Simulation summary

Task: estimate the r²SCAN ΔSCF on r²SCAN+rVV10 geometries result for a surface Ti atom (bonded to 8 Si, and to N of the adsorbate; 0.1 Å above the adsorbate-free surface's top heavy atom; one of 2 alike) beside intact adsorbed Sn(NMe2)4 on pristine C54 TiSi<sub>2</sub>(001) (coverage 0.64 per nm²) (remark: its lab check passed, but had no case like this; the thin slab distorts; the surface is metastable, as it has a lower form; partly dissociated, with a bond stretched by over 18%; its calibration, in a metal, may not carry over; at best metastable, as a reacted form is lower).
Answer: Ti 2p3/2 binding energy (referenced to the Fermi level, calibrated to one measured line) 454.28 eV

Task: estimate the r²SCAN ΔSCF on r²SCAN+rVV10 geometries result for a surface Ti atom (bonded to 5 O, and to I of the adsorbate; 0.6 Å below the adsorbate-free surface's top heavy atom) beside reacted SiH2I2 (split into H2ISi (on O and Ti) and I (on Ti)) on bare anatase-phase TiO<sub>2</sub> (101) substrate (coverage 0.86 per nm²) (remark: its lab check passed, but had no case like this; its calibration, in a metal, may not carry over; other products may be lower; less sure for a transition metal in a compound).
Answer: BE(Ti 2p3/2) relative to E<sub>vac</sub> of the surface prior to adsorption (single-line experimental calibration) 463.20 eV